First-principles data

According to r²SCAN+rVV10, Pca2₁ Hf0.5Zr0.5O2 with La on 9.38% and V on 9.38% of the cation sites (zero external stress, one Hf13Zr13La3V3O64 SQS supercell, one domain, index 1 for the long axis and 3 for the polar axis, pointing along P relative to fluorite) (remark: not checked against measurements; the polar phase is strongly distorted; functionals disagree widely) has a film piezoelectric modulus d33,f under substrate clamping, along c of -10.62 pm/V.
At the HSE06 level, wurtzite-type Zn0.67Mg0.33O containing Sc at 12.5% of cation sites and charge-balancing cation vacancies at 6.25% of cation sites (unstressed single-domain crystal, disorder represented by a single Zn23Mg16Sc6O48 quasirandom cell) (remark: the same calculation in r2SCAN+rVV10 missed its lab check; functionals disagree widely) shows a film piezoelectric modulus d33,f under substrate clamping, along c of 18.78 pm/V.
According to PBEsol, the polar Pca2₁ phase of HfO2 with 3.12 cat.% Be and compensating vacancies on 1.56% of O sites (one Hf31BeO63 quasi-random supercell as a single-domain (111) film, equibiaxial strain of -2%, Voigt axes set with 1 on the long axis and 3 on the polarization vector counted from the fluorite structure) (remark: not checked against measurements) has a piezoelectric strain coefficient d33,f of a clamped thin film, normal to the film plane of -2.42 pm/V.
According to r2SCAN, wurtzite GaN doped with 4.17% Cr on the cation sites (unstressed single-domain crystal, disorder represented by a single Ga46Cr2N48 quasirandom cell) (remark: the same calculation in r2SCAN+rVV10 missed its lab check; the gap is narrow, which makes responses unsure) has a film piezoelectric modulus d33,f under substrate clamping, along c of 2.10 pm/V.
At the LDA level, Pca2₁ Hf0.5Zr0.5O2 with La on 12.5% and Mo on 6.25% of the cation sites (zero external stress, one Hf13Zr13La4Mo2O64 SQS supercell, one domain, index 1 for the long axis and 3 for the polar axis, pointing along P relative to fluorite) (remark: not checked against measurements) shows a film piezoelectric modulus d33,f under substrate clamping, along c of -5.53 pm/V.
According to PBEsol, Pca2₁ HfO2 with Sc on 6.25% and V on 6.25% of the cation sites (zero external stress, one Hf28Sc2V2O64 SQS supercell, one domain, index 1 for the long axis and 3 for the polar axis, pointing along P relative to fluorite) (remark: not checked against measurements) has a film piezoelectric modulus d33,f under substrate clamping, along c of -4.71 pm/V.